Relaxed structures from a DFT study of N on As's site at the B core of the 90° Shockley partial in BAs (F-43m)

They can include metastable forms and reference structures, such as a clean host or a free molecule. Learned potentials proposed many of the starting structures, and made any amorphous part.

The defect in the dipole's cell (As287B288N, charge +2), relaxed in r2SCAN:
576
Lattice="16.5858 -16.6472 0.0114 18.557 16.6472 -0.0169 0 0 13.5337" pbc="T T T"
As 17.316 -14.201 0.009
As 13.282 -11.433 0.019
As 19.148 -11.42 0.006
B 15.235 -10.732 0.016
As 9.279 -8.66 0.028
As 21.042 -8.654 0.005
As 15.202 -8.65 0.017
B 17.161 -7.964 0.013
B 11.244 -7.926 0.028
As 17.181 -5.888 0.017
As 22.993 -5.933 0.009
As 11.257 -5.795 0.029
B 24.934 -5.269 0.022
B 7.257 -5.16 0.018
B 13.262 -5.158 0.022
B 19.146 -5.206 0.011
As 24.965 -3.216 0.031
As 7.183 -3.072 0.012
As 13.35 -3.078 0.02
As 19.228 -3.132 0.013
B 21.199 -2.456 0.003
B 3.194 -2.435 0.01
B 15.357 -2.409 0.02
As 2.935 -0.346 0.008
As 15.543 -0.337 0.046
B 0.951 0.359 0.005
B 6.709 0.427 0.005
B 17.542 0.353 0.021
As 17.794 2.422 0.014
As 29.994 2.38 0.015
As 12.096 2.588 0.002
B 25.824 3.018 0.037
B 19.785 3.116 0.009
B 31.933 3.135 0.007
B 14.027 3.188 0.003
As 25.849 5.14 0.019
As 14.085 5.234 0.006
As 19.891 5.192 0.008
B 16.027 5.904 0.005
B 21.874 5.876 0.01
B 27.839 5.858 0.01
As 10.254 7.969 -0.006
As 16.053 7.963 0.005
As 21.905 7.962 0.007
B 12.192 8.631 0.015
B 17.993 8.658 0.002
B 23.875 8.659 0.013
As 12.181 10.671 0.031
As 17.97 10.728 -0.001
As 23.856 10.755 0.005
B 14.102 11.37 -0.005
B 19.907 11.428 -0.002
As 19.82 13.503 -0.009
B 15.936 14.179 -0.012
B 26.905 -2.586 0.109
B 11.665 0.591 0.133
As 27.211 -0.589 0.412
B 10.039 0.72 0.498
As 29.486 -0.558 1.54
As 9.368 2.452 1.511
As 14.402 -14.21 1.706
B 16.328 -13.497 1.704
As 16.233 -11.424 1.704
As 22.037 -11.398 1.68
B 12.252 -10.77 1.71
B 18.17 -10.729 1.699
As 12.233 -8.654 1.71
As 18.137 -8.658 1.702
As 23.943 -8.682 1.687
B 14.21 -7.959 1.711
B 20.081 -7.968 1.699
B 25.877 -8.017 1.696
B 8.292 -7.94 1.719
As 25.874 -5.986 1.706
As 14.23 -5.864 1.715
As 20.098 -5.903 1.701
As 8.287 -5.801 1.718
B 16.214 -5.191 1.71
B 22.049 -5.23 1.698
B 10.254 -5.025 1.72
As 22.115 -3.161 1.699
As 4.211 -3.123 1.708
As 16.298 -3.112 1.715
As 10.304 -2.824 1.687
B 29.698 -2.585 1.694
B 24.065 -2.497 1.715
B 6.16 -2.395 1.727
B 18.287 -2.428 1.704
B 12.38 -2.33 1.676
As 18.479 -0.355 1.695
As 24.237 -0.412 1.683
As 5.891 -0.329 1.698
B 20.484 0.339 1.669
B 33.22 0.35 1.677
B 3.851 0.385 1.704
B 14.608 0.38 1.747
As 14.893 2.442 1.709
As 20.747 2.409 1.692
As 3.62 2.461 1.682
B 28.869 2.988 1.704
B 16.862 3.123 1.705
B 22.783 3.076 1.693
B 5.509 3.202 1.652
B 11.188 3.283 1.686
As 28.826 5.129 1.698
As 16.964 5.195 1.699
As 22.861 5.17 1.698
As 11.208 5.291 1.691
B 24.861 5.841 1.719
B 7.377 5.917 1.652
B 13.144 5.924 1.699
B 18.927 5.888 1.698
As 13.158 7.963 1.705
As 18.963 7.963 1.696
As 24.879 7.967 1.707
B 15.088 8.65 1.698
B 20.92 8.658 1.696
As 15.068 10.706 1.696
As 20.899 10.738 1.693
B 16.989 11.415 1.691
B 22.851 11.446 1.696
As 16.911 13.483 1.682
B 18.82 14.198 1.683
As 18.604 16.289 1.682
B 27.803 -5.327 1.754
As 27.797 -3.298 1.798
As 12.577 -0.272 1.785
As 26.738 2.316 1.776
B 26.192 0.283 1.939
As 32.269 -0.383 3.337
B 23.303 0.303 3.344
B 30.229 0.312 3.313
B 8.392 3.107 3.271
As 8.345 5.204 3.322
As 17.324 -14.202 3.394
B 19.236 -13.488 3.391
As 13.278 -11.441 3.397
As 19.148 -11.423 3.39
B 15.233 -10.738 3.395
B 21.072 -10.728 3.384
As 9.278 -8.669 3.404
As 15.202 -8.655 3.397
As 21.041 -8.671 3.387
B 17.161 -7.968 3.394
B 22.976 -8.001 3.376
B 11.245 -7.933 3.395
As 22.977 -5.957 3.386
As 17.182 -5.892 3.396
As 11.254 -5.804 3.391
B 24.915 -5.326 3.391
B 19.145 -5.207 3.392
B 7.307 -5.07 3.408
B 13.252 -5.143 3.406
As 24.928 -3.305 3.397
As 30.635 -3.213 3.405
As 19.226 -3.134 3.391
As 13.312 -3.046 3.419
As 7.3 -2.901 3.411
B 21.189 -2.452 3.387
B 3.183 -2.444 3.395
B 15.34 -2.403 3.409
As 2.949 -0.352 3.389
As 21.351 -0.375 3.371
As 15.527 -0.332 3.436
B 0.977 0.359 3.379
B 17.552 0.355 3.402
B 6.377 0.538 3.42
As 11.994 2.442 3.386
As 17.799 2.424 3.393
As 23.716 2.363 3.414
As 29.962 2.388 3.375
As 6.433 2.529 3.36
B 13.963 3.117 3.397
B 19.793 3.114 3.386
B 31.921 3.124 3.374
As 25.843 5.133 3.435
As 14.057 5.195 3.392
As 19.896 5.194 3.387
B 27.838 5.848 3.398
B 10.254 5.935 3.377
B 16.01 5.881 3.39
B 21.881 5.88 3.388
As 16.044 7.948 3.388
As 10.245 7.971 3.386
As 21.914 7.974 3.386
B 12.191 8.623 3.401
B 17.986 8.649 3.387
B 23.891 8.682 3.393
As 12.184 10.66 3.42
As 17.965 10.721 3.383
As 23.884 10.799 3.388
B 14.098 11.377 3.395
B 19.901 11.422 3.383
As 19.814 13.496 3.375
B 15.932 14.179 3.373
B 26.824 -2.598 3.506
B 9.685 -1.869 3.485
B 11.52 0.285 3.496
B 25.814 3.011 3.477
N 10.038 -0.35 3.727
As 26.51 -0.594 3.812
B 9.389 0.358 4.771
As 24.224 -0.57 4.928
B 33.211 0.35 5.039
As 9.318 2.456 4.975
B 7.385 5.915 5.026
As 18.619 16.291 5.048
As 14.387 -14.213 5.084
B 16.321 -13.502 5.085
As 16.228 -11.429 5.087
As 22.044 -11.399 5.08
B 12.277 -10.74 5.089
B 18.167 -10.735 5.084
As 18.133 -8.664 5.085
As 23.946 -8.678 5.059
As 12.249 -8.642 5.084
B 8.288 -7.955 5.095
B 14.219 -7.952 5.087
B 20.075 -7.977 5.079
B 25.876 -8 5.086
As 25.873 -5.966 5.095
As 14.239 -5.865 5.089
As 20.089 -5.917 5.082
As 8.288 -5.828 5.091
B 22.034 -5.252 5.076
B 27.807 -5.312 5.123
B 16.221 -5.191 5.088
B 10.273 -5.105 5.084
As 22.083 -3.201 5.077
As 4.203 -3.132 5.087
As 16.309 -3.115 5.091
As 10.34 -2.982 5.119
B 24.022 -2.584 5.073
B 29.657 -2.508 5.085
B 6.143 -2.407 5.078
B 18.295 -2.427 5.083
As 18.487 -0.353 5.087
As 29.474 -0.412 5.052
As 5.851 -0.337 5.133
B 20.47 0.344 5.069
B 3.847 0.387 5.072
B 14.581 0.377 5.145
As 14.891 2.438 5.095
As 20.733 2.415 5.083
As 3.63 2.464 5.071
B 16.863 3.121 5.083
B 22.751 3.097 5.084
B 28.951 3.092 5.095
B 5.524 3.2 5.085
B 11.185 3.229 5.074
As 16.966 5.194 5.082
As 22.849 5.181 5.085
As 28.876 5.181 5.084
As 11.203 5.259 5.07
B 13.139 5.911 5.084
B 18.929 5.885 5.079
B 24.846 5.861 5.102
As 13.155 7.954 5.089
As 18.963 7.961 5.078
As 24.872 7.97 5.088
B 15.089 8.64 5.079
B 20.921 8.653 5.079
As 15.073 10.693 5.077
As 20.898 10.734 5.074
B 16.99 11.416 5.074
B 22.848 11.438 5.077
As 16.916 13.488 5.067
B 18.828 14.2 5.067
As 27.795 -3.279 5.159
B 12.376 -2.346 5.17
As 12.514 -0.262 5.249
As 26.985 2.35 5.164
B 27.526 0.307 5.325
As 8.703 -0.339 6.567
B 9.15 -2.376 6.745
As 21.429 -0.384 6.727
As 32.349 -0.374 6.741
B 23.482 0.303 6.699
B 30.407 0.308 6.712
As 23.754 2.371 6.745
B 8.381 3.212 6.665
As 8.344 5.255 6.71
As 17.323 -14.201 6.777
B 19.237 -13.494 6.777
As 13.282 -11.433 6.783
As 19.152 -11.423 6.773
B 15.236 -10.732 6.781
B 21.072 -10.712 6.768
As 9.28 -8.67 6.788
As 15.202 -8.651 6.781
As 21.043 -8.657 6.769
B 11.254 -7.954 6.776
B 17.162 -7.965 6.778
B 22.983 -7.982 6.753
As 17.182 -5.889 6.781
As 22.991 -5.929 6.767
As 11.274 -5.846 6.769
B 24.934 -5.267 6.785
B 7.252 -5.183 6.786
B 13.271 -5.175 6.788
B 19.146 -5.206 6.775
As 24.964 -3.214 6.796
As 30.638 -3.225 6.76
As 7.185 -3.103 6.779
As 13.373 -3.094 6.803
As 19.228 -3.132 6.777
B 21.199 -2.456 6.767
B 3.206 -2.433 6.785
B 15.374 -2.415 6.79
As 2.999 -0.343 6.802
As 15.58 -0.342 6.792
B 0.986 0.362 6.772
B 6.764 0.409 6.799
B 17.563 0.351 6.771
As 17.798 2.422 6.776
As 29.994 2.381 6.781
As 6.51 2.484 6.755
As 12.086 2.561 6.803
B 25.823 3.016 6.802
B 19.787 3.116 6.773
B 31.933 3.135 6.773
B 14.019 3.18 6.783
As 25.848 5.137 6.784
As 14.087 5.23 6.779
As 19.891 5.191 6.774
B 10.26 5.947 6.754
B 16.028 5.904 6.774
B 21.873 5.874 6.776
B 27.838 5.852 6.773
As 10.254 7.976 6.762
As 16.055 7.964 6.773
As 21.904 7.959 6.774
B 12.194 8.635 6.782
B 17.995 8.66 6.77
B 23.872 8.652 6.78
As 12.182 10.675 6.798
As 17.973 10.731 6.767
As 23.853 10.745 6.773
B 14.103 11.373 6.762
B 19.91 11.432 6.767
As 19.828 13.508 6.764
B 15.937 14.18 6.756
B 26.904 -2.586 6.875
B 11.612 0.575 7.069
As 27.209 -0.589 7.177
B 9.973 0.56 7.842
As 29.484 -0.555 8.306
As 9.346 2.533 8.317
As 22.044 -11.399 8.446
As 23.938 -8.661 8.439
B 10.284 -5.135 8.443
As 10.32 -3.031 8.408
As 24.234 -0.412 8.45
B 20.488 0.338 8.434
B 33.227 0.353 8.438
B 5.519 3.195 8.433
B 7.371 5.952 8.399
As 16.914 13.487 8.449
As 18.617 16.293 8.445
As 14.403 -14.207 8.471
B 16.33 -13.496 8.471
As 16.234 -11.423 8.47
B 12.253 -10.774 8.476
B 18.172 -10.729 8.466
As 12.235 -8.662 8.475
As 18.137 -8.658 8.468
B 8.289 -7.963 8.483
B 14.213 -7.967 8.478
B 20.081 -7.968 8.463
B 25.877 -8.005 8.461
As 25.874 -5.978 8.472
As 14.235 -5.876 8.483
As 20.098 -5.903 8.467
As 8.29 -5.842 8.475
B 27.804 -5.322 8.521
B 16.218 -5.195 8.477
B 22.049 -5.231 8.463
As 22.114 -3.161 8.465
As 4.236 -3.108 8.481
As 16.31 -3.116 8.483
B 29.698 -2.582 8.461
B 24.064 -2.497 8.481
B 6.195 -2.371 8.492
B 12.4 -2.357 8.465
B 18.295 -2.43 8.471
As 18.49 -0.357 8.457
As 12.747 -0.285 8.532
B 3.956 0.38 8.503
B 14.709 0.368 8.494
As 26.736 2.315 8.543
As 14.917 2.442 8.474
As 20.748 2.408 8.457
As 3.639 2.456 8.455
B 28.868 2.988 8.47
B 16.875 3.127 8.471
B 22.782 3.074 8.46
B 11.191 3.311 8.456
As 28.825 5.127 8.464
As 16.972 5.198 8.466
As 22.859 5.166 8.464
As 11.214 5.314 8.462
B 24.859 5.834 8.486
B 13.15 5.937 8.466
B 18.932 5.891 8.465
As 13.163 7.973 8.472
As 18.967 7.967 8.463
As 24.876 7.954 8.473
B 15.093 8.657 8.464
B 20.924 8.662 8.463
As 15.072 10.712 8.463
As 20.906 10.745 8.461
B 16.992 11.419 8.458
B 22.86 11.453 8.463
B 18.824 14.201 8.451
As 27.797 -3.294 8.565
As 6.017 -0.271 8.586
B 26.19 0.283 8.706
As 9.884 -0.249 9.822
B 8.346 3.286 10.008
B 21.072 -10.723 10.147
B 22.975 -7.997 10.142
B 9.412 -2.3 10.092
As 21.348 -0.376 10.142
As 32.271 -0.381 10.099
B 23.301 0.302 10.114
B 30.23 0.314 10.077
B 0.985 0.361 10.139
As 29.962 2.389 10.141
As 12.047 2.489 10.137
As 6.465 2.566 10.138
B 31.92 3.126 10.141
As 8.336 5.302 10.076
B 10.254 5.975 10.139
As 17.97 10.726 10.15
B 19.905 11.427 10.149
As 19.821 13.501 10.141
B 15.933 14.182 10.138
As 17.327 -14.2 10.158
B 19.238 -13.487 10.156
As 13.277 -11.437 10.167
As 19.15 -11.423 10.155
B 15.233 -10.738 10.163
As 9.279 -8.677 10.174
As 15.202 -8.656 10.167
As 21.04 -8.668 10.152
B 17.161 -7.968 10.162
B 11.249 -7.947 10.168
As 22.977 -5.954 10.153
As 17.183 -5.892 10.166
As 11.261 -5.832 10.161
B 24.915 -5.323 10.159
B 13.257 -5.16 10.175
B 19.146 -5.207 10.161
B 7.307 -5.108 10.172
As 24.928 -3.304 10.165
As 30.636 -3.209 10.171
As 13.325 -3.067 10.183
As 19.228 -3.134 10.162
As 7.297 -2.971 10.163
B 21.191 -2.454 10.156
B 3.191 -2.433 10.159
B 15.354 -2.408 10.177
As 2.959 -0.342 10.151
As 15.578 -0.336 10.202
B 11.819 0.406 10.204
B 17.579 0.352 10.174
As 17.81 2.424 10.16
As 23.715 2.362 10.182
B 25.813 3.009 10.245
B 13.993 3.148 10.159
B 19.799 3.114 10.154
As 25.842 5.13 10.203
As 14.074 5.212 10.156
As 19.899 5.194 10.154
B 27.837 5.843 10.167
B 16.02 5.892 10.156
B 21.882 5.878 10.155
As 10.254 7.996 10.153
As 16.05 7.956 10.154
As 21.915 7.971 10.153
B 12.197 8.638 10.167
B 17.991 8.655 10.154
B 23.89 8.674 10.159
As 12.189 10.67 10.187
As 23.884 10.786 10.153
B 14.101 11.383 10.161
B 26.824 -2.597 10.274
B 6.908 0.57 10.399
As 26.51 -0.593 10.579
B 8.546 0.562 11.099
As 24.223 -0.57 11.697
As 9.193 2.521 11.672
As 14.386 -14.212 11.85
B 16.32 -13.501 11.85
As 22.037 -11.388 11.846
B 18.166 -10.733 11.848
As 23.942 -8.666 11.835
B 20.075 -7.977 11.846
B 22.035 -5.256 11.847
As 22.085 -3.203 11.848
As 4.215 -3.124 11.846
As 10.304 -2.992 11.845
B 24.023 -2.584 11.843
B 6.153 -2.366 11.845
As 29.476 -0.411 11.818
B 20.47 0.344 11.845
B 33.207 0.35 11.801
As 3.627 2.465 11.836
B 16.873 3.123 11.849
B 5.513 3.219 11.833
B 11.136 3.192 11.811
As 11.181 5.245 11.822
As 16.97 5.197 11.848
B 7.376 5.938 11.798
B 13.127 5.903 11.845
B 18.932 5.887 11.846
As 18.966 7.963 11.845
B 15.087 8.638 11.845
B 20.923 8.655 11.845
As 15.071 10.692 11.843
As 20.902 10.737 11.84
B 16.989 11.415 11.84
B 22.853 11.443 11.842
As 16.914 13.488 11.831
B 18.825 14.2 11.829
As 18.61 16.292 11.804
As 16.228 -11.428 11.854
B 12.275 -10.734 11.864
As 18.133 -8.663 11.853
As 12.246 -8.632 11.865
B 8.288 -7.959 11.865
B 14.219 -7.952 11.86
B 25.876 -7.994 11.855
As 25.874 -5.962 11.865
As 14.237 -5.866 11.863
As 20.089 -5.917 11.851
As 8.29 -5.835 11.863
B 27.808 -5.309 11.891
B 16.22 -5.19 11.86
B 10.273 -5.109 11.859
As 27.796 -3.277 11.926
As 16.309 -3.114 11.863
B 29.658 -2.507 11.852
B 18.296 -2.427 11.856
B 12.359 -2.345 11.894
As 18.485 -0.353 11.868
As 5.776 -0.281 11.876
B 3.825 0.378 11.853
B 14.615 0.374 11.9
As 14.906 2.443 11.853
As 20.733 2.415 11.853
As 26.986 2.35 11.932
B 22.751 3.097 11.853
B 28.951 3.093 11.863
As 22.849 5.181 11.853
As 28.876 5.183 11.855
B 24.846 5.86 11.87
As 13.15 7.951 11.854
As 24.872 7.969 11.857
As 12.573 -0.263 11.96
B 27.527 0.307 12.092
As 8.622 -0.28 13.079
B 8.356 3.223 13.422
B 19.229 -13.488 13.535
B 21.068 -10.706 13.532
B 22.985 -7.987 13.533
As 30.638 -3.227 13.527
B 9.138 -2.294 13.473
As 21.43 -0.384 13.498
As 32.349 -0.375 13.507
B 23.483 0.304 13.469
B 30.408 0.307 13.479
As 23.755 2.373 13.513
As 6.484 2.499 13.509
As 8.336 5.258 13.486
B 10.256 5.936 13.518
